First-principles data

crystal & space group & system & method & atomic volume [Å³/atom] \\
\hline
Ca2PbSn5 & Pmmm & - & PBEsol & 26.3 \\
strontium hafnate & Pm-3m & at a pressure of 20 GPa & LDA & 12.2 \\